[r2SCAN] PuS(0001) slab [R-3m], outermost layer half a layer of S, subsurface Pu: E_vac − E_F = 4.4 eV
[r2SCAN] Ba6Ga2O(10-1) slab [P2_1/c], outermost layer Ba, subsurface Ba and Ba: E_vac − E_F = 2.1 eV
[r2SCAN] Al2Ni6Tm3(211) slab [Im-3m], outermost layer Ni6Al2, subsurface 2 Tm: E_vac − E_F = 4.1 eV
[r2SCAN] GeS3Y4(101) slab [I4/mmm], outermost layer YS, subsurface YGe: E_vac − E_F = 2.6 eV
[r2SCAN+rVV10] Cu2SeSnTe3Zn(001) slab [Cm], outermost layer half a layer of Cu, subsurface 2 Te: E_vac − E_F = 4.6 eV
[r2SCAN] Al20GdV2(110) slab [Fd-3m], outermost layer 0.5 Al (out of 5 Al), subsurface GdVAl5, 5 Al, 2 Al, VAl, 2 Al, 5 Al, GdVAl5, 5 Al and 2 Al: E_vac − E_F = 4.2 eV
[r2SCAN+rVV10] Bi4La3Pt3(110) slab [I-43d], outermost layer half a layer of Bi, subsurface LaPt: E_vac − E_F = 3.9 eV
[r2SCAN] V2S3 [P-1], (010) surface, ending in VS2 over V2S2: E_vac − E_F = 5.4 eV
[r2SCAN] Sc5O2 [C2/c], (510) surface, ending in O over 5 Sc: E_vac − E_F = 3.4 eV
[r2SCAN] L10 CuAu [P4/mmm], (001) surface, ending in half a plane of Au over Cu: E_vac − E_F = 4.8 eV
[r2SCAN] ordered HfCoIrGa0.5Al0.5(100) slab [P-4m2], outermost layer HfCoIrGa, subsurface HfCoIrAl: E_vac − E_F = 4.3 eV
[r2SCAN] tetragonal C2Y(101) slab, outermost layer half a layer of Y, subsurface C: E_vac − E_F = 2.4 eV
[r2SCAN] BPt(10-10) slab [P-3m1], outermost layer BPt, subsurface BPt: E_vac − E_F = 5.5 eV
[r2SCAN] CaHf4S8 [R-3m], (0001) surface, ending in 4 S over 4 Hf: E_vac − E_F = 5.0 eV
[r2SCAN] Heusler GaMnRu2(111) slab [Fm-3m], outermost layer half a layer of Ga, subsurface Ru: E_vac − E_F = 4.6 eV
[r2SCAN] AlB4Cr3(001) slab [Pmmm], outermost layer Al, subsurface Cr: E_vac − E_F = 4.0 eV
[r2SCAN] Hf4TaC5 [R-3m], (0001) surface, ending in half a plane of Hf over C, Hf, C, Hf, C and Hf: E_vac − E_F = 3.0 eV
[r2SCAN+rVV10] Sr2Sb [I4/mmm], (103) surface, ending in Sr over Sb: E_vac − E_F = 1.9 eV
[r2SCAN] Nb7Ni6 [R-3m], (10-11) surface, ending in Nb over 2 Ni: E_vac − E_F = 4.0 eV
[r2SCAN] FeIr2O12Sr6(110) slab [C2/m], outermost layer Sr, subsurface O and FeO: E_vac − E_F = 3.1 eV
[r2SCAN] NbNi4Rh [F-43m], (100) surface, ending in Rh over 2 Ni: E_vac − E_F = 4.8 eV
[r2SCAN] Sm5Tl3(100) slab [I4/mcm], outermost layer Sm, subsurface Tl: E_vac − E_F = 3.4 eV
[r2SCAN] SrIrIn5 [P4/mmm], (101) surface, ending in Sr over In: E_vac − E_F = 2.5 eV
[r2SCAN] Al4Co5Si(110) slab [P4/mmm], outermost layer Al4Co5Si, subsurface Al4Co5Si: E_vac − E_F = 5.0 eV